Formula; Symmetry; System; Method; Remark; Result
VRu₂Zn; #225; neutral ruthenium vacancy, 32-atom simulation cell; DFT-HSE06; -; DOS within ~0.4 eV of EF 0.580 states/eV per atom
(112̄0)-oriented NaCrSe₂ surface; #160; 3.7 Å thick; DFT-PBEsol; -; net magnetic moment μ 0.75 μB per atom
Zr₄GeC₂As; #187; -; DFT-HSE06; doubtful: it includes the strain energy of another functional's geometry; formation energy per atom -1.05 eV per atom
(110)-oriented Fe₂CoPtB₂ surface; #42; 5.5 Å thick; DFT-PBEsol; -; net magnetic moment μ 0.94 μB per atom